{"compound": "amorphous SiO2 with 4.1 OH per nm²", "system": "reaction O-H* + SiH2(NEt2)2 → O-SiH2(NEt2)* + HNEt2 (SiH2(NEt2)2 = bis(diethylamino)silane), 1.45 nm² cell", "method": "HSE06-D3(BJ)//r2SCAN+rVV10", "remark": "not checked against measurements; one patch of a glass that a learned potential made; the reference surface relaxed to a lower form; the slab has a lower form", "ΔE_rxn (separated reactants → adsorbed products) [eV]": -1.49, "energy of the separated products relative to the separated reactants [eV]": -0.94, "desorption energy E_des of the gas-phase product [eV]": 0.55}
{"compound": "Sn-for-Ta substitution in amorphous Cu50Ta50", "system": "arithmetic mean over sites", "method": "DFT-r2SCAN", "remark": "this method missed its lab check; a learned potential made the glass; only 2 sites gave a value; sites were chosen for an easy hop of the host's atom", "activation energy offset from tantalum self-diffusion by vacancy hopping (migration energy difference minus vacancy binding energy) [eV]": -0.50}
{"compound": "fluorinated anatase TiO2(101), with 5.2 terminal F and 5.2 bridging F per nm²", "system": "etch step *TiF2 + HCl(g) → *TiF2-Cl + H (on 1 F) (HCl splitting its H-Cl bond), computational cell spanning 1.16 nm² in the surface plane", "method": "r2SCAN+rVV10", "Ti-Cl distance at the transition state (a bond that the reaction forms) [Å]": 2.62, "chlorine–hydrogen separation in the transition state for the bond that breaks [angstrom]": 1.43, "lower-bound value of the transition structure's imaginary frequency [cm⁻¹]": 420}
{"compound": "gas-phase reaction Cu(dmap) + H2O → Cu(OH) + Hdmap", "system": "dmap: 1-dimethylamino-2-propoxo", "method": "ωB97M(2)//PBE0-D3(BJ)", "remark": "not checked against measurements", "reaction enthalpy ΔHr at T = 298 K [kJ mol⁻¹]": 59.5}
{"compound": "surface reaction C2H6_ads → C2H5_ads + H_ads on Al3Sc(111), Al/Sc termination", "method": "harmonic transition-state theory on RPBE//rev-vdW-DF2", "remark": "the reactant is unbound in this method, so this means little", "log10(kf/s⁻¹) at 200 °C": -3.3, "log10(kf/s⁻¹) at 300 °C": -0.6, "log10(kf/s⁻¹) at 400 °C": 1.3}
{"compound": "bare TiN(100)", "system": "reaction [C6H5S]* + Ru(EtCp)2 → EtCp* + [C6H5S]Ru(EtCp) (Ru(EtCp)2 = bis(ethylcyclopentadienyl)ruthenium) at a full inhibitor layer of benzenethiol (bound by PhSH → C6H5S* + ½ H2; 2.8 per nm²), less one molecule per cell,, 1.78 nm² cell", "method": "optB88-vdW//r2SCAN+rVV10", "remark": "not checked against measurements; a lower path may exist; from a constrained structure, not a true saddle; its electronic state is in doubt", "activation barrier from the adsorbed state [eV]": 3.01}
{"compound": "formation of cyclo[C(CHCH2)CCHCHCH]* and H* from cyclo[C(CHCH3)CCHCHCH]* on the Ru(10-15) facet", "method": "rev-vdW-DF2", "remark": "not checked against measurements", "ΔrE for separately adsorbed species [eV]": -0.62}
{"compound": "first intermediate in the aqueous cleavage of the Si-N bond of Si(NHSiH3)(OH)2-NHSiH3 (a cluster model of silicon nitride) by acid hydrolysis with H3O⁺", "system": "3 further explicit waters, etchant at 1 mol/L, associative path; at this point: adduct", "method": "B3LYP-D4/C-PCM", "Si–N(leaving group) distance [angstrom]": 1.736}
{"compound": "single Ti atom on S-deficient freestanding monolayer 1T-ZrS2, one S atom removed from the top surface", "method": "HSE06+rVV10 on r2SCAN+rVV10 geometries", "remark": "not checked against measurements; may not be converged; a trap on the path costs more to leave; from below, a trap on the path costs more to leave", "permeation barrier through the sheet from the upper side, relative to the adsorption site where the atom lands [eV]": 1.21, "Ea for penetration of the sheet from below, from the landing site [eV]": 1.93}
{"compound": "iPrOH adsorbed on bare β-Ga2O3(010)", "system": "coverage 0.73 per nm², intact", "method": "r2SCAN+rVV10", "remark": "the surface is metastable, as it has a lower form", "E_slab+ads − E_slab − E_ads,free [eV]": -2.12}
{"compound": "rhombohedral GaInZnO4", "space_group": "R3m", "system": "point defect Ti_{In}, ordered host, defect in charge state +1", "method": "DFT-r2SCAN", "Ti–O distance to the 3 nearest O neighbors [angstrom]": 1.96, "longitudinal force constant ΦL(Ti–O) for the 3 O atoms nearest to Ti [eV/Å²]": 4.8, "distance from Ti to each of its 4th through 6th closest O neighbors [angstrom]": 2.07, "radial spring constant between titanium and the 4th to 6th closest oxygen atoms [eV/Å²]": 0.8}
{"compound": "isolated neutral La–Lu atom pair", "system": "lowest electronic state found, positive when Lu carries the partial positive charge", "method": "scalar-relativistic r2SCAN", "dipole at 0.4 Å internuclear separation [D]": -0.30, "dipole at 0.45 Å internuclear separation [D]": 5.45, "dipole at 0.5 Å internuclear separation [D]": 1.20, "dipole at 0.6 Å internuclear separation [D]": -3.28, "dipole at 0.7 Å internuclear separation [D]": -4.29, "dipole at 0.8 Å internuclear separation [D]": -6.43}
{"compound": "bare W(100) surface", "system": "one impact of a neutral 8 eV He atom, incident along the normal, on a line that passes 0.70 Å from W at the top and 1.64 Å from W 1.5 Å below the top, slab at 0 K, at the moment of the greatest force on the projectile", "method": "RPBE on r2SCAN geometries", "remark": "not checked against measurements; one trajectory, not a mean", "system potential energy measured from that of the unperturbed target and the free projectile [eV]": 6.29}
{"compound": "4H-SiC", "space_group": "P63mc", "system": "vacancy of C next to a vacancy of Si, 4H polytype, charge -2, on the Si site with 4 C at 1.88 to 1.89 Å and the C site with 4 Si at 1.88 to 1.90 Å", "method": "DFT-r2SCAN", "remark": "such values missed their lab check", "initial-state C 1s BE shift vs. pristine bulk (one atom at 2.5 Å from the defect center, lower-valued of 2 distinct environments there) [eV]": -2.35, "mean C 1s BE shift vs. defect-free bulk in the initial-state approximation (2 atoms 2.5 Å from the defect centre, higher-valued of 2 groups at this distance) [eV]": -2.25, "C 1s initial-state CLS (binding-energy scale, perfect-crystal reference) of one atom at a distance of 3.2 Å from the defect centre [eV]": -0.40}
{"compound": "4-layer MoSe2 slab with the stacking sequence AbA CaC BcB CbC", "system": "stacking sequence read from the bottom up, capital letters denote anions", "method": "r2SCAN+rVV10", "remark": "not checked against measurements", "layer-layer binding energy per vdW interface [meV/Å²]": 21.84, "potential step (top vacuum minus bottom vacuum) [mV]": 98.9, "2D sheet polarization normal to the plane (positive toward the top) [pC/m]": 0.876}
{"compound": "solid Hf(C7H7)(C5H5) (C7H7 has SMILES C1=CC=C[CH-]C=C1)", "system": "molecular crystal, space group Pnma, 4 formula units per primitive cell, hypothetical packing copied from the Zr analogue", "method": "rev-vdW-DF2", "remark": "this method missed its lab check on differences between like compounds; melting and decomposition are ignored; this method overstates metal-organics' vapor pressures, on average over tenfold; a very soft mode may overstate the entropy and pressure; this functional's sublimation energies depend on the pseudopotentials", "log₁₀(P_sat/Pa) at 25 °C": -2.9, "log₁₀(P_sat/Pa) at 100 °C": 0.6, "log₁₀(P_sat/Pa) at 150 °C": 2.3, "log₁₀(P_sat/Pa) at 200 °C": 3.6, "sublimation temperature at 1 Torr vapor pressure [K]": 417}